At the DFT-r2SCAN level, Cl_O (next to 3 V) in CaV2O5 [P21/m] (1 in 20) shows a net μ_spin per cell of 1 μB and a maximum spin magnetic moment on a single atom of 1.231 μB.
At the DFT-r2SCAN level, vanadium at the Zr position in SrLa2ZrO6 [R3] (1 in 4) shows a net μ_spin per cell of 1 μB and a maximum spin magnetic moment on a single atom of 0.841 μB.
At the DFT-HSE06 level, vanadium at the Zr position in a sheet of ZrS2 (11.1% V) shows a net μ_spin per cell of 1 μB and a maximum spin magnetic moment on a single atom of 1.004 μB.
At the mBEEF level, P_O (next to 4 Gd) in pyrochlore Gd2Ti2O7 (1 in 28) shows a net μ_spin per cell of 57 μB and a maximum spin magnetic moment on a single atom of 6.871 μB.
At the optB88-vdW level, Ir substituting for Sn in Sr2SnO4 [P42/ncm] (1 in 4) shows a net μ_spin per cell of 1.001 μB and a maximum spin magnetic moment on a single atom of 0.605 μB.
According to WC, a neutral Ge-on-Ag antisite in CaAg2GeF8 [Cmmm] (24-atom cell) (remark: doubtful) has a net μ_spin per cell of 0.333 μB and a maximum spin magnetic moment on a single atom of 0.095 μB.
According to DFT (LDA), Re_In in rh-In2O3 (1 in 16) (remark: doubtful: the moment doesn't fit the electron count, so bands are partly filled on this k-mesh) has a net μ_spin per cell of 2.939 μB and a maximum spin magnetic moment on a single atom of 1.354 μB.
At the rMS-RPBEl level, V_Cl⁰ in Sn2F3Cl [P213] (24-atom cell) shows a net μ_spin per cell of 1 μB and a maximum spin magnetic moment on a single atom of 0.074 μB.